Simulation summary

compound & case & method & remark & result \\
\hline
CH3CCH(ads) → CH3CC(ads) + H(ads) on Si-terminated tetragonal MoSi2(112) & - & r2SCAN+rVV10//rev-vdW-DF2 & the same calculation in rev-vdW-DF2 missed its lab check & intrinsic activation energy of the surface step, from the adsorbed reactant 0.95 eV; energy of the activated complex relative to the reactant in the gas phase -1.39 eV \\
one silver atom incorporated in gamma-phase TiAl at the aluminum lattice site 5.5 Å below the (110) surface terminated by aluminum & Miller indices in the 4-atom cell setting & rev-vdW-DF2 & - & signed vertical distance of Ag above the clean slab's top atoms -5.54 Å; shift of Ag from its lattice site 0.00 Å; shortest Ag–Al distance 2.78 Å; shortest Ag–Ti distance 2.87 Å; AIM atomic charge q_Ag -1.51 e; max. host atom displacement 0.06 Å \\
amorphous InGaZnO4 (cooled at 270 K/ps) & Ga atom (bonded to 4 O at 1.80 to 1.92 Å) (the lower in coupling of 2 such), defect-free, quenched sample 2 & LAK on r2SCAN geometries & such values missed their lab check; a learned potential made the glass & ⁷¹Ga quadrupole coupling constant (C_Q) -21.2 MHz \\
the aqueous equilibrium [Cu(H2O)4]⁺ + C3H5NO2S²⁻ ⇌ [Cu(C3H5NO2S)(H2O)]⁻ + 3 H2O & ligand, in any protonation state: L-cysteinate & PBE0-D3(BJ)/SMD//B3LYP-D4 with no outer waters & the same calculation in ωB97M-V/SMD missed its lab check; the method's mean absolute error on like measurements is 8.8 log units & log stability constant (log₁₀ K) at 25 °C 25.3 \\
the C54 TiSi2(001) / 7.7 F atoms per nm² / bcc Mo(110) junction & listed from the bottom up, matched at 4:11 surface cells, strained by up to 2%, each crystal's close-packed rows turned from the last one's by 13°, with a the shortest axis and c the longest & r2SCAN meta-GGA & this method missed its lab check; an idealized interface; the parted faces rebuild; a lower structure may exist & separation energy per unit area at the weakest plane 1.47 J m-2 \\
Heusler Cu2ScAl & - & PBEsol + Boltzmann transport with electron-phonon scattering & the same calculation in r2SCAN missed its lab check & intrinsic (phonon-limited) resistivity ρ at 295 K 13.7 micro-ohm cm; λ_mfp at 295 K, from ρλ/ρe-ph 8.82 nm \\
amorphous HfO2 with 6.7×10¹⁴ OH/cm² & reaction [C6H6N]* + HfI4 → I* + [C6H6N]HfI3 at a full inhibitor layer of aniline (bound by aniline + OH* → C6H6N* + H2O; 4.2 per nm²), less one molecule per cell,, 10 Pa gas pressure, 1.19 nm² cell & transition-state theory on optB88-vdW//r2SCAN+rVV10 & not checked against measurements; from a constrained structure, not a true saddle; in the adsorbed product the ligand only bridges to the surface; one patch of a glass that a learned potential made; the constraint may raise the top; with estimated vibrations & log10 of the site-normalized net reaction rate in s⁻¹ at 150 °C, with competing channels neglected -2.5; log10 of the site-normalized net reaction rate in s⁻¹ at 250 °C, with competing channels neglected -2.4; log10 of the site-normalized net reaction rate in s⁻¹ at 350 °C, with competing channels neglected -2.3 \\
a 5-layer stack of WSe2 in AbA BcB AbA BcB CbC stacking & sites lettered from the bottom, anions in capitals & rev-vdW-DF2 & not checked against measurements & valence band edge Ev relative to the vacuum above the top surface -5.109 eV; CBM energy referenced to the top-surface vacuum level -4.051 eV \\
Cl at the Σ3 (112)[1-10] symmetric tilt grain boundary in fcc Cu & one solute atom per 0.63 nm² & r2SCAN meta-GGA & not checked against measurements & ΔE_seg,FS from substitutional bulk Cu, solute in as-cleaved position, negative if bound -3.54 eV \\
amorphous In-Ga oxide (In:Ga = 1:1) & Ga atom (with a share of the trapped electrons; neighbours O at 1.89, 1.90 and 1.92 Å; nearest metal Ga at 2.50 Å; 1.72 Å from the defect) at an O vacancy (charge 0; the missing O was bonded to 3 Ga; nearest metals Ga at 1.5 Å, Ga at 1.7 Å, Ga at 2.5 Å, In at 3.0 Å and Ga at 3.3 Å) & LAK ΔSCF on r2SCAN geometries & not checked against measurements; a learned potential made the glass & EB(Ga 2p) − ⟨EB(Ga 2p, defect-free film)⟩ -0.47 eV \\
pair of neutral Y and Ir atoms in vacuum & lowest-energy state found, with respect to the isolated atoms & scalar-relativistic MP2 & not checked against measurements; lacks spin-orbit coupling, which matters here & E_int at R = 1.1 Å 137.7 eV; E_int at R = 1.2 Å 82.44 eV; E_int at R = 1.3 Å 48.01 eV; E_int at R = 1.4 Å 26.29 eV \\
pair of neutral B and Os atoms in vacuum & lowest-lying state found, classical elastic scattering, repulsive part of the interaction, vs. relative kinetic energy & scalar-relativistic Hartree-Fock & not checked against measurements & momentum transfer cross-section σmt at a collision energy of 100 eV 2.55 Å²; momentum transfer cross-section σmt at a collision energy of 300 eV 1.49 Å²; momentum transfer cross-section σmt at a collision energy of 1000 eV 0.723 Å²; momentum transfer cross-section σmt at a collision energy of 3000 eV 0.331 Å² \\
amorphous SiO2 with 4.1×10¹⁴ OH/cm² & tricarbonyl(trimethylenemethane)ruthenium adsorbed on a full inhibitor layer of CF3COOH (bound by CF3COOH + OH* → C2O2F3* + H2O; 3.4 per nm²), less one molecule per cell,, 10 Pa gas pressure, 1.45 nm² cell & transition-state theory on ωB97M-V//r2SCAN+rVV10 & not checked against measurements; one patch of a glass that a learned potential made; the slab has a lower form; with estimated vibrations & log10 of the equilibrium fractional coverage of the molecular (non-dissociated) precursor state at 250 °C, ignoring its reactions -8.0 \\
gas-phase dissociative electron attachment e⁻ + SiH3CH2SiH2Me → SiH3CH2SiHCH3 + H⁻ & parent molecule: 1,3-disilabutane & PBE0-D3(BJ)//ωB97X-D3(BJ) & not checked against measurements & thermochemical reaction threshold ΔE(0 K) 3.14 eV \\
the gas-phase reaction Ir(hfac)(C2H4)2 → Ir(hfac)(C2H4) + C2H4 & hfac: hexafluoroacetylacetonato & CCSD(T)//PBE0-D3(BJ) & not checked against measurements & bond dissociation enthalpy, ΔH_298 239.4 kJ/mol \\
Mo(NH2)Cl2* → Mo(NH2)Cl* + Cl* on the Mo/N-terminated β-Mo2N(001) surface & - & harmonic transition-state theory on rev-vdW-DF2 & this method missed its lab check on barriers & log10(k1/s⁻¹), forward step, T = 200 °C 12.2; log10(k1/s⁻¹), forward step, T = 300 °C 12.3; log10(k1/s⁻¹), forward step, T = 400 °C 12.4 \\
a-InGaZnO (In:Ga:Zn = 1:2:1) & O atom (bonded to 3 In and 1 Zn at 2.05 to 2.26 Å), defect-free, melt-quenched sample 3 & HSE06 on r2SCAN geometries & such values missed their lab check; a learned potential made the glass & ¹⁷O quadrupolar coupling constant C_Q -2.87 MHz \\
a-InGaZnO (In:Ga:Zn = 4:2:3) & O atom (bonded to 2 In and 1 Zn; 2.98 Å from the defect) at interstitial H (charge -1; as a hydroxyl; nearest metals In at 2.3 Å, Zn at 2.5 Å, In at 2.6 Å, Zn at 2.8 Å and In at 2.9 Å) & r2SCAN meta-GGA & such values missed their lab check; a learned potential made the glass; metals trap two of the electrons, and in HSE06 such forms are almost never as stable as charge +1; includes a lasting rearrangement of the glass & ¹⁷O quadrupolar coupling constant C_Q 5.58 MHz; electric-field-gradient (EFG) asymmetry η 0.08 \\
Si(100)-(2×1):Cl with one Cl per dimer atom & etch step (*Ge)(*Si)(*SiCl)SiCl + HCl(g) → (*Si)(*SiCl)SiCl2 + *GeH (HCl breaking the Si-Ge back bond; Ge in place of one of the site's Si neighbours), in-plane cell area of 1.18 nm² & r2SCAN+rVV10 & - & Si-Cl distance at the transition state (a bond that the reaction forms) 2.91 Å; Ge-H distance at the transition state (a bond that the reaction forms) 1.76 Å; chlorine–hydrogen separation in the transition state for the bond that breaks 1.81 Å; silicon–germanium separation in the transition state for the bond that breaks 2.78 Å; lower bound on the magnitude of the TS imaginary frequency 500 cm^-1 \\
the gas-phase dissociative ionization e⁻ + EtCOMe → CH3CH2C(O)CH2 + H⁺ + 2 e⁻ & parent molecule: 2-butanone & CCSD(T)//ωB97X-D3(BJ) & - & thermochemical reaction threshold ΔE(0 K) 17.71 eV \\
gas-phase proton-transfer reaction Zn(CH3)2 + CH3OH → Zn(CH3O)(CH3) + CH4 & - & transition-state theory with Eckart tunneling on CCSD(T)//ωB97X-D3(BJ) & the same calculation in ωB97M-V missed its lab check on rates; its basis overbinds saddles with such heavy atoms, so the barrier is probably too low & log₁₀ of the second-order rate constant (cm³ molecule⁻¹ s⁻¹) in the infinite-pressure limit at 100 °C -21.4; log₁₀ of the second-order rate constant (cm³ molecule⁻¹ s⁻¹) in the infinite-pressure limit at 200 °C -19.8; log₁₀ of the second-order rate constant (cm³ molecule⁻¹ s⁻¹) in the infinite-pressure limit at 300 °C -18.6; log₁₀ of the second-order rate constant (cm³ molecule⁻¹ s⁻¹) in the infinite-pressure limit at 400 °C -17.7 \\
O at the W(001)/TiN(001) coincidence interface & solute coverage 1 atom per 0.80 nm², 8:9 coincidence cell, 45° rotation, TiN strained -0.2% and -0.2% & DFT (PBEsol) & the same calculation in r2SCAN missed its lab check; an idealized interface, with no sites tried inside the TiN & change in Griffith work of interfacial separation per solute atom (Rice-Wang, negative if embrittling), solute on the TiN fracture surface 0.36 eV \\
AlN(0001), with NH2 on three in four of the top Al atoms and NH3 on the rest & bis(acetylacetonato)dicarbonylruthenium adsorbed, 1.00 nm² cell & r2SCAN+rVV10 & crowded by its periodic images; the polar slab has an unscreened field & nearest-neighbor distance from the molecule's O to surface H 2.42 Å; Q_Bader(adsorbate) -0.03 e \\
Al(111) with a terrace Br density of 3.6 per nm² & etch step *AlBr2 + *Br → AlBr3(g) (the Al is an adatom, and takes Br from the terrace), cell area 1.10 nm² & RPBE//r2SCAN+rVV10 & not checked against measurements & reaction energy including product desorption 0.00 eV; E_rxn to the adsorbed product state -0.30 eV; ΔE_des of the gaseous product 0.30 eV \\